- TiO2 (anatase, 16 f.u.) with Ti partially replaced by 1 Zn and 1 W, zero-stress geometry, most favorable configuration found, SG Pmm2, directions from the ideal anatase cell, a ≤ b: PBEsol on r2SCAN+rVV10 geometries (remark: not checked against measurements) mean Born effective charge of W along a 8.20 e, mean Born effective charge of W along b 6.58 e, mean Born effective charge of W along c 7.30 e, mean Born effective charge of O along a -3.19 e, mean Born effective charge of O along b -3.12 e, mean Born effective charge of O along c -2.73 e